Simulation summary

rev-vdW-DF2 predicts that arsenic triselenide (As2Se3) (space group P-3m1, No. 164) (+2.4% (0001) biaxial strain) has an energy difference ΔE with respect to the unstrained lattice of 9.414 meV atom⁻¹ and a mean in-plane stress σ∥ (positive = tensile) of 2.513 GPa.

PET-OMat-S (machine-learned potential) predicts that GaAl2N3 (space group I4/mmm, No. 139) ((001) in-plane biaxial strain of -2.4%, no out-of-plane cell relaxation) has an energy difference ΔE with respect to the unstrained lattice of 20.29 meV atom⁻¹ and a mean in-plane stress σ∥ (positive = tensile) of -16.07 GPa.

CHGNet 0.3.0 (machine-learned potential) gives In4N2PSb (space group P3m1, No. 156) (-2% (0001) biaxial strain) (remark: doubtful: it relaxed to a cell whose proportions differ from the given one's by over 8%) an energy difference ΔE with respect to the unstrained lattice of 2.942 meV atom⁻¹ and a mean in-plane stress σ∥ (positive = tensile) of -0.934 GPa.

DFT-r2SCAN predicts that zincite (zinc oxide) (+1.2% (10-10) biaxial strain) has an energy difference ΔE with respect to the unstrained lattice of 2.046 meV atom⁻¹ and a mean in-plane stress σ∥ (positive = tensile) of 2.316 GPa.

PET-OMat-S (machine-learned potential) gives ε-titanium monoxide (+3% (0001) biaxial strain) an energy difference ΔE with respect to the unstrained lattice of 24.45 meV atom⁻¹ and a mean in-plane stress σ∥ (positive = tensile) of 11.84 GPa.

r2SCAN-L predicts that argutite (germanium dioxide) (+2% strain along [110], no Poisson relaxation) has an energy difference ΔE with respect to the unstrained lattice of 4.801 meV atom⁻¹ and a uniaxial stress (+ tensile, − compressive) of 8.687 GPa.

DFT-r2SCAN predicts that zirconia (ZrO2) (space group P42/nmc, No. 137) ([001] axis strained uniaxially by -2%) has an energy difference ΔE with respect to the unstrained lattice of 4.325 meV atom⁻¹ and a uniaxial stress (+ tensile, − compressive) of -6.322 GPa.

rigid-ion Morse (force field) predicts that rock-salt CaO (space group Fm-3m) (-0.8% uniaxial strain along [110]) has an energy difference ΔE with respect to the unstrained lattice of 0.383 meV atom⁻¹ and a uniaxial stress (+ tensile, − compressive) of -1.125 GPa.

DFT-r2SCAN gives Ca3ZnO4 (space group Cmmm, No. 65) ([001] axis strained uniaxially by -1.6%) an energy difference ΔE with respect to the unstrained lattice of 1.548 meV atom⁻¹ and a uniaxial stress (+ tensile, − compressive) of -2.508 GPa.

PET-MAD-S 1.6 (machine-learned potential) gives InAl3N4 (space group P3m1, No. 156) ([0001] axis strained uniaxially by +3%) an energy difference ΔE with respect to the unstrained lattice of 10.34 meV atom⁻¹ and a uniaxial stress (+ tensile, − compressive) of 9.586 GPa.

PET-OMAD-S (machine-learned potential) gives Hf5TiS6 (space group P-62m, No. 189) (+1% (0001) biaxial strain) an energy difference ΔE with respect to the unstrained lattice of 2.853 meV atom⁻¹ and a mean in-plane stress σ∥ (positive = tensile) of 2.668 GPa.

DFT-PBEsol gives zircon-type lutetium orthovanadate (space group I41/amd, No. 141) ([110] axis strained uniaxially by +1%) an energy difference ΔE with respect to the unstrained lattice of 0.303 meV atom⁻¹ and a uniaxial stress (+ tensile, − compressive) of 0.775 GPa.